{"compound": "low-density non-crystalline InGaZnO4 (mass density 4.75 g/cm³)", "system": "O atom (bonded to 2 In and 1 Ga; 2.99 Å from the defect) at an O vacancy (charge 0; the missing O was bonded to 2 In and 1 Zn; nearest metals Zn at 1.6 Å, In at 1.9 Å, In at 2.5 Å, Ga at 3.0 Å and Ga at 3.5 Å)", "method": "r2SCAN", "remark": "such values missed their lab check; a learned potential made the glass", "¹⁷O quadrupole coupling C_Q (eQV_zz/h) [MHz]": 4.56, "quadrupolar asymmetry parameter η_Q": 0.11}